CoAgSi2 (Pmn21) by PET-OMat-S (machine-learned potential) -> E_f 0.02 eV per atom
cubic ordered Mo0.5W0.5Co2 (F-43m, No. 216) by PET-OMat-S (machine-learned potential) -> E_f 0.02 eV per atom
hexagonal MoSSe (P63mc, No. 186) by DFT-r2SCAN (remark: doubtful: it includes the strain energy of another functional's geometry) -> E_f -0.84 eV per atom
orthorhombic CuBiS2 (Amm2, No. 38) by PET-OMAD-S (machine-learned potential) -> E_f -0.17 eV per atom; vs experiment: CuBiS2 (Pnma): formation enthalpy -138.2 kJ/mol, or -0.3581 eV/atom (298 K, EMF)
rhombohedral Co3GeSnS2 (R-3m, No. 166) by DFT-PBEsol -> E_f -0.41 eV per atom
tetragonal BaNiAuAl2 (P4/nmm, No. 129) by DFT-PBE -> E_f -0.39 eV per atom
monoclinic Lu2Cu9Cr3As7 (Pm, No. 6) by DFT-PBE -> E_f -0.25 eV per atom
tetragonal Cd3F2Br4 (I4/mmm, No. 139) by DFT-PBEsol (remark: doubtful: it includes the strain energy of another functional's geometry) -> E_f -1.22 eV per atom